Simulation summary

HfCoNiSi3 (R3m, #160) by DFT (r2SCAN) -> enthalpy of formation -0.48 eV per atom
Na2Ag2TiS4 (C222) by PET-MAD-S 1.6 (machine-learned potential) -> enthalpy of formation -1.01 eV per atom
Ba4Li3AgP4 (Imm2, #44) by PET-OMat-S+D3(BJ) (machine-learned potential) -> enthalpy of formation -0.90 eV per atom
Al3P2As (Imm2) by rSCAN (remark: doubtful: it includes the strain energy of another functional's geometry) -> enthalpy of formation -0.73 eV per atom
MgYPdAu (F-43m, #216) by DFT (r2SCAN) -> enthalpy of formation -0.81 eV per atom
Sc6AlSn (P4/mmm, #123) by PET-OMAD-S (machine-learned potential) -> enthalpy of formation -0.38 eV per atom
Cu2GaAlSeS3 (P1, #1) by hybrid DFT (HSE06) -> enthalpy of formation -0.82 eV per atom
NbCoPdSi2 (I-4m2, #119) by hybrid DFT (HSE06) (remark: doubtful) -> enthalpy of formation -0.53 eV per atom
Cr2RhAu5 (I4/mmm) by PET-OMat-S (machine-learned potential) -> enthalpy of formation 0.06 eV per atom
NaAsS2 (R-3m) by PET-OMat-S (machine-learned potential) -> enthalpy of formation -0.53 eV per atom
CaNi2PdZn2 (P-3m1, #164) by DFT (r2SCAN) -> enthalpy of formation -0.25 eV per atom
W4STe7 (P3m1, #156) by DFT (LDA) (remark: doubtful: it includes the strain energy of another functional's geometry) -> enthalpy of formation -0.14 eV per atom